CHGNet 0.3.0 (machine-learned potential) gives In₂AlAs₂Sb (Imm2) (+2% uniaxial strain along [001]) a volume of 29.5 Å³ per atom.
GGA-PBE predicts that SnSi3O8 (C2) (remark: without LO-TO splitting) has a highest-frequency Γ mode without LO–TO splitting of 1156 cm-1.
PBE+rVV10L gives WMo3Te8 (Pmm2) (remark: doubtful) a conduction-band effective mass of 0.53 m_e.
r²SCAN gives beta-tin silicon (+1.2% uniaxial strain along [110]) a DOS within ~0.2 eV of E_F of 0.334 states/eV per atom, a ⟨v_F⟩ of 13.14 10⁵ m/s, an E_strain of 1.546 meV/atom and a uniaxial stress σ (positive in tension) of 2.229 GPa.
GGA-PBEsol gives CdZnS₂ (P3m1) an a-axis length of 3.937 Å, a lattice parameter c of 13.07 Å, a volumetric mass density of 4.578 g/cm3 and a mean NN distance of 2.390 Å.
In the lab, unstrained SnSe2 (CdI2 type, P-3m1) shows a band gap of 0.97 eV (single crystal, 300 K, indirect, forbidden transitions, optical absorption edge). HSE06@PBE predicts that 1T-SnSe2 (P-3m1) (-1.5% uniaxial strain along [1-100]) has a theoretical bandgap energy of 0.85 eV.
AM05 predicts that CuAuRe2O8 (I-4) has a theoretical E_g (direct) of 0.646 eV.
As measured, BP (cubic, F-43m) has a density of 2.9 g/cm³ (298 K). GGA-PBE predicts that wurtzite BP (P63mc) has an a-axis length of 3.198 Å, a lattice parameter c of 5.303 Å, a volumetric mass density of 2.954 g/cm3 and a mean NN distance of 1.963 Å.
GGA-PBE predicts that GeSe2 (Fdd2) (+2.25% biaxial strain in the (001) plane, other dimensions held) (remark: doubtful) has a hole conductivity effective mass (directional harmonic mean) of 2.632 m_e.
In the lab, TiC (Fm-3m) shows a shear modulus of 184 GPa. In the lab, TiC (NaCl type, Fm-3m) shows a Young's modulus of 451 GPa (298 K). GGA-PBEsol predicts that zinc blende titanium carbide has a Voigt–Reuss–Hill shear modulus of 33.99 GPa, a polycrystalline Young's modulus (Hill) of 95.73 GPa, a stiffness matrix element C11 of 195.2 GPa, a stiffness matrix element C12 of 163.4 GPa and a stiffness matrix element C44 of 56.25 GPa.
GGA-PBE gives AgAuAl (R3m) a volume of 17.4 Å³ per atom.
HSE06@PBE gives Sn₃S₄Se₂ (P3m1) (+3.6% biaxial strain in the (0001) plane) a theoretical E_g (direct) of 1.155 eV.
r²SCAN predicts that vanadium dioxide (I4/mmm) has a DOS within ~0.4 eV of E_F of 0.317 states/eV per atom, a spin polarization P close to the Fermi level of 97.62 % and a largest atomic spin magnetic moment of 1.048 μ_B.
GGA-PBEsol gives GaAl₃O₆ (R3) (on the lattice of ScAl3O6) a hole conductivity effective mass (directional harmonic mean) of 1.819 m_e.
Experiment gives KMnF3 (perovskite, Pm-3m) an ordered moment of 5.1 μB (for Mn, neutron diffraction). rev-vdW-DF2+U predicts that cubic perovskite potassium manganese fluoride (Pm3̄m) (spins alternating (111) planes) has a largest atomic spin magnetic moment of 4.648 μ_B.
GGA-PBE predicts that Mg₄As₂O₉ (P3̄) (at 2 GPa) has a conduction-band effective mass of 0.37 m_e.